{"formula": "Ba2OSe", "sg": "Cmc21", "xc": "r2SCAN + SOC", "r2SCAN-calculated gap including spin-orbit effects [eV]": 2.38}
{"formula": "Ba2MgOsO6", "sg": "Fm-3m", "xc": "r2SCAN meta-GGA", "V/N [Å³ per atom]": 13}